* F on O's site in amorphous In-Ga-Zn oxide (In:Ga:Zn = 2:1:3): HISS (remark: a learned potential made the glass; not checked against measurements; some of its traps are shallow in r2SCAN, and may ionise in a larger cell) site-to-site standard deviation of the +1/-1 thermodynamic transition level 0.38 eV
* 2H-filled V_O in a-InGaZnO₄ (cooled at 270 K/ps): HISS (remark: a learned potential made the glass; not checked against measurements) site-to-site standard deviation of the +2/0 thermodynamic transition level 0.13 eV, std. dev. of ε(+2/0) across sites, each charge state taken after any hop to lower energy 0.10 eV
* H_i in a-In-Ga-Zn-O (In:Ga:Zn = 10:1:1): DFT (r2SCAN) (remark: a learned potential made the glass; not checked against measurements; the RPA puts such levels lower in energy) σ[ε(+1/-1)] over sites (q = -1: hydride only) 0.17 eV
* nitrogen substituting for oxygen in amorphous gallium zinc oxide with Ga:Zn = 1:5: HISS (remark: a learned potential made the glass; not checked against measurements, and a related check on crystals missed) site-to-site standard deviation of the +1/-1 thermodynamic transition level 0.38 eV, width (standard deviation) of the distribution over sites of VBM-referenced (+1/-1) transition levels 0.40 eV
* hydrogen-occupied oxygen vacancy (one H) in a-In-Ga-Zn-O, metal atomic ratio In:Ga:Zn = 1:2:1: HISS (remark: a learned potential made the glass; not checked against measurements; some of its traps are shallow in r2SCAN, and may ionise in a larger cell) site-to-site standard deviation of the +1/-1 thermodynamic transition level 0.34 eV, std. dev. of ε(+1/-1) across sites, each charge state taken after any hop to lower energy 0.31 eV
* fluorine-on-oxygen substitutional defect in amorphous indium-gallium-zinc oxide (In:Ga:Zn molar ratio of 2:2:1): DFT (r2SCAN) (remark: a learned potential made the glass; not checked against measurements; some sites trap no further electrons; some of its traps are shallow in r2SCAN, and may ionise in a larger cell) site-to-site standard deviation of the +1/-1 thermodynamic transition level 0.25 eV
* chlorine substituting for oxygen in amorphous indium zinc oxide with In:Zn = 2:1: HSE06 (relaxed in HSE06) (remark: a learned potential made the glass; not checked against measurements; some sites trap no further electrons; some of its traps are shallow in r2SCAN, and may ionise in a larger cell) site-to-site standard deviation of the +1/-1 thermodynamic transition level 0.43 eV
* nitrogen-on-oxygen substitutional defect in amorphous indium-gallium-zinc oxide (In:Ga:Zn molar ratio of 3:2:1): hybrid DFT (HSE06) (remark: a learned potential made the glass; not checked against measurements, and a related check on crystals missed; a single hole may be bound too weakly) site-to-site standard deviation of the +1/0 thermodynamic transition level 0.36 eV, site-to-site standard deviation of the 0/-1 thermodynamic transition level 0.32 eV, width (standard deviation) of the distribution over sites of VBM-referenced (+1/0) transition levels 0.34 eV, width (standard deviation) of the distribution over sites of VBM-referenced (0/-1) transition levels 0.34 eV
* F on O's site in amorphous In-Ga oxide (In:Ga = 3:1): HSE06 (relaxed in HSE06) (remark: a learned potential made the glass; not checked against measurements; some sites trap no further electrons; some of its traps are shallow in r2SCAN, and may ionise in a larger cell) site-to-site standard deviation of the +1/-1 thermodynamic transition level 0.40 eV
* nitrogen-on-oxygen substitutional defect in amorphous indium-gallium-zinc oxide (In:Ga:Zn molar ratio of 1:4:1): DD-PBE0 (remark: a learned potential made the glass; not checked against measurements, and a related check on crystals missed; a single hole may be bound too weakly) site-to-site standard deviation of the +1/0 thermodynamic transition level 0.39 eV, site-to-site standard deviation of the 0/-1 thermodynamic transition level 0.43 eV, width (standard deviation) of the distribution over sites of VBM-referenced (+1/0) transition levels 0.35 eV, width (standard deviation) of the distribution over sites of VBM-referenced (0/-1) transition levels 0.38 eV
* oxygen vacancy (V_O) in amorphous gallium zinc oxide with Ga:Zn = 5:1: hybrid DFT (HSE06) (remark: a learned potential made the glass; not checked against measurements; the RPA puts such levels lower in energy) site-to-site standard deviation of the +2/0 thermodynamic transition level 0.30 eV, std. dev. of ε(+2/0) across sites, each charge state taken after any hop to lower energy 0.31 eV, standard deviation across sites of the ε(+2/0) level, with the +2 and 0 states at the same site 0.29 eV
* O_i in a-In-Ga-Zn-O (In:Ga:Zn = 4:2:3): DD-PBE0 (remark: a learned potential made the glass; not checked against measurements, and a related check on crystals missed) site-to-site standard deviation of the 0/-2 thermodynamic transition level 0.29 eV, width (standard deviation) of the distribution over sites of VBM-referenced (0/-2) transition levels 0.27 eV
* interstitial O in amorphous In-Ga-Zn oxide (In:Ga:Zn = 5:1:3): HISS (remark: a learned potential made the glass; not checked against measurements, and a related check on crystals missed) site-to-site standard deviation of the 0/-2 thermodynamic transition level 0.15 eV, width (standard deviation) of the distribution over sites of VBM-referenced (0/-2) transition levels 0.16 eV
* N on O's site in amorphous In-Ga oxide (In:Ga = 1:2): DFT (r2SCAN) (remark: a learned potential made the glass; not checked against measurements, and a related check on crystals missed) site-to-site standard deviation of the +1/-1 thermodynamic transition level 0.19 eV, width (standard deviation) of the distribution over sites of VBM-referenced (+1/-1) transition levels 0.20 eV
* interstitial O in amorphous In-Ga-Zn oxide (In:Ga:Zn = 5:1:6): HISS (remark: a learned potential made the glass; not checked against measurements, and a related check on crystals missed) site-to-site standard deviation of the 0/-2 thermodynamic transition level 0.22 eV, width (standard deviation) of the distribution over sites of VBM-referenced (0/-2) transition levels 0.22 eV
* V_O filled by one H in amorphous In-Zn-O, In:Zn = 1:3: DD-PBE0 (remark: a learned potential made the glass; not checked against measurements; some of its traps are shallow in r2SCAN, and may ionise in a larger cell) site-to-site standard deviation of the +1/-1 thermodynamic transition level 0.26 eV, std. dev. of ε(+1/-1) across sites, each charge state taken after any hop to lower energy 0.27 eV
* oxygen vacancy (V_O) in a-Ga₂O₃: HSE06 (relaxed in HSE06) (remark: a learned potential made the glass; not checked against measurements; the RPA puts such levels lower in energy) site-to-site standard deviation of the +2/0 thermodynamic transition level 0.39 eV, std. dev. of ε(+2/0) across sites, each charge state taken after any hop to lower energy 0.30 eV, standard deviation across sites of the ε(+2/0) level, with the +2 and 0 states at the same site 0.35 eV
* nitrogen-on-oxygen substitutional defect in amorphous indium-gallium-zinc oxide (In:Ga:Zn molar ratio of 1:3:2): DFT (r2SCAN) (remark: a learned potential made the glass; not checked against measurements, and a related check on crystals missed; a single hole may be bound too weakly) site-to-site standard deviation of the +1/0 thermodynamic transition level 0.40 eV, site-to-site standard deviation of the 0/-1 thermodynamic transition level 0.25 eV, width (standard deviation) of the distribution over sites of VBM-referenced (+1/0) transition levels 0.40 eV, width (standard deviation) of the distribution over sites of VBM-referenced (0/-1) transition levels 0.26 eV
* Cl on O's site in amorphous In-Ga oxide (In:Ga = 1:1): HSE06 (relaxed in HSE06) (remark: a learned potential made the glass; not checked against measurements; some of its traps are shallow in r2SCAN, and may ionise in a larger cell) site-to-site standard deviation of the +1/-1 thermodynamic transition level 0.35 eV
* oxygen vacancy (V_O) in amorphous indium zinc oxide with In:Zn = 1:5: HSE06 (relaxed in HSE06) (remark: a learned potential made the glass; not checked against measurements; the RPA puts such levels lower in energy; some of its traps are shallow in r2SCAN, and may ionise in a larger cell) site-to-site standard deviation of the +2/0 thermodynamic transition level 0.34 eV, std. dev. of ε(+2/0) across sites, each charge state taken after any hop to lower energy 0.31 eV, standard deviation across sites of the ε(+2/0) level, with the +2 and 0 states at the same site 0.29 eV
* hydrogen-occupied oxygen vacancy (one H) in a-In-Ga-Zn-O, metal atomic ratio In:Ga:Zn = 2:1:1: DFT (r2SCAN) (remark: a learned potential made the glass; not checked against measurements; the RPA puts such levels lower in energy; some of its traps are shallow in r2SCAN, and may ionise in a larger cell) site-to-site standard deviation of the +1/-1 thermodynamic transition level 0.26 eV, std. dev. of ε(+1/-1) across sites, each charge state taken after any hop to lower energy 0.22 eV
* an O vacancy holding one H in amorphous In-Ga-Zn oxide (In:Ga:Zn = 1:1:4): DD-PBE0 (remark: a learned potential made the glass; not checked against measurements; some of its traps are shallow in r2SCAN, and may ionise in a larger cell) site-to-site standard deviation of the +1/-1 thermodynamic transition level 0.20 eV, std. dev. of ε(+1/-1) across sites, each charge state taken after any hop to lower energy 0.18 eV
* N on O's site in amorphous In-Ga-Zn oxide (In:Ga:Zn = 3:1:1): HISS (remark: a learned potential made the glass; not checked against measurements, and a related check on crystals missed; a single hole may be bound too weakly) site-to-site standard deviation of the +1/0 thermodynamic transition level 0.35 eV, site-to-site standard deviation of the 0/-1 thermodynamic transition level 0.45 eV, width (standard deviation) of the distribution over sites of VBM-referenced (+1/0) transition levels 0.33 eV, width (standard deviation) of the distribution over sites of VBM-referenced (0/-1) transition levels 0.43 eV
* a-In-Ga-O (In:Ga = 2:1) containing an O_i defect: HISS (remark: a learned potential made the glass; not checked against measurements, and a related check on crystals missed) site-to-site standard deviation of the 0/-2 thermodynamic transition level 0.27 eV, width (standard deviation) of the distribution over sites of VBM-referenced (0/-2) transition levels 0.27 eV